First-principles data

Calculations on the (001) pyroxene-type BiGaO$_3$ surface (9.9 Å film) with PBEsol yield a conduction band minimum below the vacuum level of 2.74 eV. With r²SCAN, we obtain for the (010) Pd$_2$Ni$_3$GeSi$_3$ surface (space group Amm2) (16.1 Å film) (remark: doubtful: it includes the strain energy of another functional's geometry) a surface energy γ of 1.56 J m-2.